Simulation summary

We ran DFT-r2SCAN on a Ga atom (bonded to 5 O; to 4 O without the defect; 3.01 Å from the defect) at interstitial H (charge -1; as a hydroxyl; nearest metals In at 2.6 Å, Zn at 2.6 Å, Ga at 3.0 Å, Ga at 3.0 Å and Ga at 3.1 Å) in amorphous InGaZnO4 of low density (5.24 g/cm³) (remark: such values missed their lab check; a learned potential made the glass; metals trap two of the electrons, and in HSE06 such forms are almost never as stable as charge +1) and found that its C_Q(⁷¹Ga) is -23.8 MHz and its electric field gradient asymmetry parameter is 0.41.